Simulation summary

orthorhombic TiSiO$_{4}$ (space group Pmc2$_{1}$) / HSE06 / calculated lowest direct band-gap energy E$_{dir}$: 3.968 eV
tetragonal AlCuSiSe$_{4}$ (space group I$\bar{4}$) / HSE06 / calculated lowest direct band-gap energy E$_{dir}$: 3.014 eV
rhombohedral ordered Cd$_{0.25}$Hg$_{0.75}$Se (space group R3m), P = 0.5 GPa / HISS / calculated lowest direct band-gap energy E$_{dir}$: 0.499 eV
orthorhombic ordered Mg$_{0.25}$Cd$_{0.25}$Zn$_{0.5}$O (space group Cmmm), shear strain of +2.25% between the [010] and [001] directions / HSE06 / calculated lowest direct band-gap energy E$_{dir}$: 2.521 eV / strain energy: 0.993 meV per atom / τ$_{shear}$: 1.345 GPa